When orthorhombic Lu₂Mn₃O₇ (space group #58) is calculated with r²SCAN, the ρ is 7.18 g/cm^3, the E_hull (compound itself excluded from the hull) is 12 meV per atom and the cohesive energy of the solid is 6.01 eV atom⁻¹.

When hexagonal SiC (carborundum) (space group #173) is calculated with HSE06, the computed minimum direct band gap is 3.94 eV, the ρ is 3.13 g/cm^3 and the E_hull (compound itself excluded from the hull) is 90 meV per atom. Experiment gives SiC (cubic, F-43m) a smallest direct gap of 6.0 eV (300 K). Experiment gives SiC (α, P63mc) a density of 3.2 g/cm³ (ceramic, sintered).

When Sr4NiO6 (space group R-3c) is calculated with r²SCAN, the net spin moment is 0.0 μB per atom.

When MgPtTe4 (space group P2/m) is calculated with r2SCAN+rVV10, the enthalpy of formation is -0.4 eV atom⁻¹.

We ran r²SCAN on hexagonal KTi₃N₄ (space group #194) and found that its G-modulus is 116 GPa and its Young's modulus is 287 GPa.

When the (32-2) surface of Li3Zn4In2AlS10 (space group P1) is calculated with r2SCAN+rVV10, the γ_surf is 0.7 J/m².

We ran RPBE on tetragonal Sc₄As₃Se (space group #139) and found that its E_ads(N) from RPBE is 0.69 eV.

When pyroxene-type BiGaO₃ is calculated with HSE06, the net spin moment is 0.0 μB per atom.

We ran r2SCAN+rVV10 on the (310) surface of MgCd3Se4 (space group P-43m) (remark: perhaps lowered by a distortion) and found that its γ_surf is 0.6 J/m².

We ran PBEsol on cubic ScPt₇ (space group #225) and found that its volume is 15 A^3/atom.

When the (10-12) facet of hexagonal VS (vanadium(II) sulfide) (space group #194) is calculated with r²SCAN, the γ_surf is 1.2 J/m².

When rhombohedral NaBiO₃ (sodium metabismuthate) (space group #167) is calculated with HSE06, the enthalpy of formation is -1.1 eV atom⁻¹.